InCuNi2 [Pmmn] was studied in r2SCAN, where its density of states at the Fermi energy equals 0.44 per eV per atom.

Rb3SeI [Pnma] was studied in r2SCAN+rVV10, where its average QTAIM atomic volume of Rb equals 31.8 Å³, its average QTAIM atomic volume of Se equals 54.6 Å³ and its average QTAIM atomic volume of I equals 63.2 Å³.